Simulation summary

## sulphotsumoite (Bi3Te2S), Ti_Bi defect (next to 3 Bi), 1 of 18 replaced
HSE06+D3(BJ) results
remark: doubtful: it includes the strain energy of another functional's geometry
substitution energy: 1.16 eV

## In2GaAl3As6 in P1, Tl substituting for Ga, 1 in 4
LDA results
remark: doubtful: it includes the strain energy of another functional's geometry
substitution energy: 0.94 eV